Calculated properties

diamond cubic Si (Fd-3m), B on Si's site next to interstitial C, charge 0, spin 1/2, about C2v symmetry, nucleus: Si with 1 B at 2.04 Å and 3 Si at 2.34 to 2.39 Å, 2.97 Å from the atom with the most spin, mean of 2 alike; DD-PBE0 on HSE06 geometries (remark: the isotropic part lacks core polarization); isotropic hyperfine constant a(²⁹Si): -121 MHz; anisotropic part b of the silicon-29 hyperfine interaction (where A∥ = a + 2b): -7.61 MHz